VSeTe, 2D form, +0.75% uniaxial strain in its plane, at right angles to a shortest lattice vector by DFT-PBE (remark: doubtful) → vacuum work function 5.21 eV
GaAl2PAs2 in P3m1, +1.5% uniaxial strain along [0001], other dimensions held by DFT-PBE (remark: without LO-TO splitting) → highest-frequency Γ mode without LO–TO splitting 391 cm^-1
HfZrCo$_{6}$B in P4mm by DFT-PBE → DOS within ~0.2 eV of E$_{F}$ 0.683 states/eV per atom, DOS spin polarization near E$_{F}$ -64.87 %, largest on-site spin moment 0.719 μ_B
SiC$_{3}$ in P$\bar{4}$m2, +1.5% biaxial strain in the (001) plane by PET-MAD-S 1.6+D3(BJ) (machine-learned potential) → V/N 8.1 Å³/atom
SrAgSCl in P4/nmm by WC → conduction-band effective mass 0.26 m₀
gray antimony (Sb), at 3 GPa by PBE+D3(BJ) → softest optical mode frequency at q = 0 (negative if unstable) 83.85 cm^-1
Na$_{2}$MnGeO$_{4}$ in Pc by PBE+U → magnetization M 0.62 μB per atom
tetragonal AlTiBi2O6 in P4/mmm, tetragonal by DFT-PBEsol → V/N 11.4 Å³/atom
NiSi2 in Fm-3m, +2% biaxial strain in the (111) plane, other dimensions held by SevenNet-l3i5 (machine-learned potential) → softest optical mode frequency at q = 0 (negative if unstable) 222.2 cm^-1
ordered Nb$_{0.5}$Ta$_{0.5}$Al$_{2}$ in Imma by DFT-PBE → V/N 16.3 Å³/atom
Hf2Zr2Ti3N7 in R3m, +1.5% biaxial strain in the (0001) plane by DFT (LDA) (remark: doubtful) → E$_{strain}$ 7.017 meV/atom
RuVCN in P3m1 by DFT-PBEsol → V/N 9.1 Å³/atom